First-principles data

compound; space group; functional; result
Sc₃ZrBi₄; Cmmm; r2SCAN+rVV10; "interband part of Im ε(ω) at a photon energy of 3 eV 17; interband part of Im ε(ω) at a photon energy of 5 eV 8.5"
LiMn₂SbO₆; R3; r2SCAN+U; "size of the Sb NMR quadrupolar coupling CQ 42.9 MHz; highest ν_NQR(Sb) 12.9 MHz"